{"compound": "AgCoO2", "space_group": "P63/mmc", "method": "r²SCAN+U", "nearest neighbours (Co–O) [Å]": 1.91, "nearest neighbours (Ag–O) [Å]": 2.10}
{"compound": "K2PaNp2S6", "space_group": "C2/m", "method": "r²SCAN+rVV10", "nearest neighbours (Pa–S) [Å]": 2.73, "nearest neighbours (Np–S) [Å]": 2.80, "nearest neighbours (K–S) [Å]": 3.21}
{"compound": "FeZrBr7", "space_group": "Pc", "method": "r²SCAN+U+rVV10", "nearest neighbours (Fe–Br) [Å]": 2.28, "nearest neighbours (Zr–Br) [Å]": 2.48}
{"compound": "ordered NiGa0.25Al0.75", "space_group": "P4/mmm", "method": "r2SCAN meta-GGA", "nearest neighbours (Ni–Al) [Å]": 2.48, "nearest neighbours (Ni–Ga) [Å]": 2.49}
{"compound": "Sc2PdZn", "space_group": "P4/mmm", "method": "r2SCAN meta-GGA", "nearest neighbours (Sc–Pd) [Å]": 2.87, "nearest neighbours (Sc–Zn) [Å]": 2.87}
{"compound": "NaAgFeBr5", "space_group": "C2/c", "method": "r²SCAN+U+rVV10", "nearest neighbours (Fe–Br) [Å]": 2.35, "nearest neighbours (Ag–Br) [Å]": 2.59, "nearest neighbours (Na–Br) [Å]": 2.84}
{"compound": "Ca5Ti2N6", "space_group": "C2/c", "method": "r2SCAN meta-GGA", "nearest neighbours (Ti–N) [Å]": 1.88, "nearest neighbours (Ca–N) [Å]": 2.37}
{"compound": "Ca2PdSn2", "space_group": "C2/m", "method": "r2SCAN meta-GGA", "nearest neighbours (Pd–Sn) [Å]": 2.67, "nearest neighbours (Ca–Sn) [Å]": 3.23}
{"compound": "C6H16Cl2P2Sn", "space_group": "P-1", "method": "r²SCAN+rVV10", "nearest neighbours (C–H) [Å]": 1.09, "nearest neighbours (C–P) [Å]": 1.81, "nearest neighbours (Sn–P) [Å]": 2.66, "nearest neighbours (H–Cl) [Å]": 2.69}
{"compound": "Li5La5Si4N12", "space_group": "P-4b2", "method": "r2SCAN meta-GGA", "nearest neighbours (Si–N) [Å]": 1.73, "nearest neighbours (Li–N) [Å]": 2.06, "nearest neighbours (La–N) [Å]": 2.51}
{"compound": "CsTcF8", "space_group": "P4/nmm", "method": "r2SCAN meta-GGA", "nearest neighbours (Tc–F) [Å]": 1.89, "nearest neighbours (Cs–F) [Å]": 3.15}
{"compound": "C3H6Br2Cu2N6", "space_group": "P2_1/m", "method": "r²SCAN+rVV10", "nearest neighbours (N–H) [Å]": 1.01, "nearest neighbours (C–N) [Å]": 1.33, "nearest neighbours (Cu–N) [Å]": 1.98, "nearest neighbours (Cu–Br) [Å]": 2.49}
{"compound": "Mg4Ga2Al", "space_group": "P-1", "method": "r2SCAN meta-GGA", "nearest neighbours (Ga–Al) [Å]": 2.52, "nearest neighbours (Ga–Ga) [Å]": 2.52, "nearest neighbours (Mg–Ga) [Å]": 2.74}
{"compound": "ScTi2Pt2In3", "space_group": "Amm2", "method": "r2SCAN meta-GGA", "nearest neighbours (Ti–Pt) [Å]": 2.69, "nearest neighbours (Sc–Pt) [Å]": 2.78, "nearest neighbours (Pt–In) [Å]": 2.82}
{"compound": "Tl3Cu2O4", "space_group": "C2/c", "method": "r²SCAN+U", "nearest neighbours (Cu–O) [Å]": 1.88, "nearest neighbours (Tl–O) [Å]": 2.47}
{"compound": "Y4Pd12Al", "space_group": "Im-3m", "method": "r2SCAN meta-GGA", "nearest neighbours (Pd–Al) [Å]": 2.38, "nearest neighbours (Pd–Pd) [Å]": 2.77, "nearest neighbours (Y–Pd) [Å]": 2.96}